DFT results

BaSr3H6Br2 [Cm] was studied in optPBE-vdW, where its direction-averaged hole mass m_h (harmonic mean) equals 0.392 m0 and its enthalpy of mixing ΔH_mix from the P3̄m1 end members Ba₂H₃Br and Sr₂H₃Br equals 6.863 meV atom⁻¹.
CaZnOTe [P63mc] was studied in MS0, where its direction-averaged hole mass m_h (harmonic mean) equals 0.303 m0.
Rb2MgCdF6 [Fm-3m] was studied in optB88-vdW (remark: doubtful), where its direction-averaged hole mass m_h (harmonic mean) equals 7.985 m0.
Mg3BeN2O [P4/mmm] was studied in DFT-PBEsol (remark: doubtful), where its direction-averaged hole mass m_h (harmonic mean) equals 1.199 m0.
LiNbRhTl [F4̄3m] was studied in mBJ, where its direction-averaged hole mass m_h (harmonic mean) equals 0.302 m0.
NaAlS₂ [C2/c] was studied in DFT-PBEsol (remark: doubtful), where its direction-averaged hole mass m_h (harmonic mean) equals 0.706 m0.
RbBa₂TaO₅ [Immm] was studied in DFT-PBEsol (remark: doubtful), where its direction-averaged hole mass m_h (harmonic mean) equals 2.778 m0.
Mg2SnSiAs4 [I-4] was studied in DFT-PBEsol, where its direction-averaged hole mass m_h (harmonic mean) equals 0.238 m0, its Hill shear modulus equals 24.11 GPa, its Young's modulus E in the Hill approximation equals 63.29 GPa, its single-crystal elastic constant C11 equals 82.00 GPa and its single-crystal elastic constant C12 equals 43.37 GPa.
distrontium germanide [Fm3̄m] was studied in DFT-PBEsol (remark: doubtful: the gap is so narrow that the bands may be inverted), where its direction-averaged hole mass m_h (harmonic mean) equals 0.486 m0.
Within DFT-r2SCAN, NaPtPO4 [I4/mcm] (remark: doubtful) is found to have a direction-averaged hole mass m_h (harmonic mean) of 4.707 m0.
Within DFT-PBEsol, Al₃PAsSb [P3m1] is found to have a direction-averaged hole mass m_h (harmonic mean) of 0.245 m0, a Hill shear modulus of 36.40 GPa, a Young's modulus E in the Hill approximation of 92.62 GPa, a single-crystal elastic constant C11 of 122.4 GPa and a single-crystal elastic constant C12 of 42.42 GPa.
MgAsSe₂Br [C2/m] was studied in DFT-PBEsol (remark: doubtful), where its direction-averaged hole mass m_h (harmonic mean) equals 0.706 m0.
YGaI₄ [C2/m] was studied in r²SCAN+rVV10, where its direction-averaged hole mass m_h (harmonic mean) equals 0.508 m0.
Mg₃PBrI₂ [Pm] was studied in DFT-r2SCAN (remark: doubtful), where its direction-averaged hole mass m_h (harmonic mean) equals 0.684 m0.
Within SCAN+rVV10, Cs3Rb5Te4 [Pm] is found to have a direction-averaged hole mass m_h (harmonic mean) of 1.605 m0 and an enthalpy of mixing ΔH_mix from the Pnma end members Cs₂Te and Rb₂Te of 13.71 meV atom⁻¹.
Sc₂In₃Ga₃N₈ [P3m1] was studied in LMBJ, where its direction-averaged hole mass m_h (harmonic mean) equals 0.692 m0.
Al₆P₂AsSb₃ [P3m1] was studied in TASK, where its direction-averaged hole mass m_h (harmonic mean) equals 0.324 m0.
Within DFT-r2SCAN, NaKSe [P4/nmm] is found to have a direction-averaged hole mass m_h (harmonic mean) of 1.479 m0.
Mg₆Se₄TeS [Cm] was studied in DFT-r2SCAN, where its direction-averaged hole mass m_h (harmonic mean) equals 0.602 m0.
Rb₄HClBr₂ [P2/m] was studied in r²SCAN+rVV10 (remark: doubtful), where its direction-averaged hole mass m_h (harmonic mean) equals 4.608 m0.
Within DFT-r2SCAN, NaInSiO₄ [I4̄] (remark: doubtful) is found to have a direction-averaged hole mass m_h (harmonic mean) of 5.184 m0.
NaCaLaH₆ [P3] was studied in TASK (remark: doubtful), where its direction-averaged hole mass m_h (harmonic mean) equals 1.911 m0.
Within DFT-r2SCAN, SrInAs [P3m1] is found to have a direction-averaged hole mass m_h (harmonic mean) of 0.265 m0.
Within DFT-r2SCAN, ZnCd₃Se₂Te₂ [Cmm2] is found to have a direction-averaged hole mass m_h (harmonic mean) of 0.234 m0.
Within DFT-PBEsol, Mg₄ZnS₅ [R3m] is found to have a direction-averaged hole mass m_h (harmonic mean) of 0.625 m0.
Within r²SCAN+rVV10, PdTeO₃ [P2₁/m] is found to have a direction-averaged hole mass m_h (harmonic mean) of 1.546 m0.
Within DFT-PBEsol, ScGa₂AlN₄ [Pmm2] is found to have a direction-averaged hole mass m_h (harmonic mean) of 1.411 m0, a Hill shear modulus of 74.64 GPa, a Young's modulus E in the Hill approximation of 196.2 GPa, a Poisson's ratio ν_H in the Hill approximation of 0.314 and a longitudinal acoustic velocity (polycrystalline average) of 7.653 km/s.
Within DFT-PBEsol, ScAl₄N₅ [I4̄m2] (remark: doubtful) is found to have a direction-averaged hole mass m_h (harmonic mean) of 1.304 m0.
InGaSb2 [Cm] was studied in HISS, where its direction-averaged hole mass m_h (harmonic mean) equals 0.109 m0. When Ga0.5In0.5Sb (alloy, F-43m) is measured, the hole mass is 0.23 m_e (polycrystal, 2.8e+18 carriers per cm³, 300 K, p-type, infrared reflectivity).
Within AK13, ZrN₂O₆F₂ [P3̄m1] (remark: doubtful) is found to have a direction-averaged hole mass m_h (harmonic mean) of 3.139 m0.
Within mBJ, Pb₃GeSn₂S₂Se₄ [Amm2] is found to have a direction-averaged hole mass m_h (harmonic mean) of 0.223 m0.
In₃GaTeSe₃ [Pm] was studied in DFT-PBEsol (remark: doubtful: it relaxed to a cell whose proportions differ from the given one's by over 8%), where its direction-averaged hole mass m_h (harmonic mean) equals 0.350 m0, its Hill shear modulus equals 20.30 GPa, its Young's modulus E in the Hill approximation equals 50.78 GPa, its highest zone-center phonon frequency of the computed cell equals 236.9 cm-1, its Poisson's ratio ν_H in the Hill approximation equals 0.251 and its longitudinal acoustic velocity (polycrystalline average) equals 3.129 km/s.